Computed values

Q: What does GGA-PBEsol give for the fluorite-type cobalt disilicide(111) surface (Fm3̄m) (12.4-Å-thick slab) (remark: doubtful: it includes the strain energy of another functional's geometry)?
A: The surface energy per unit area is 1.69 J m-2.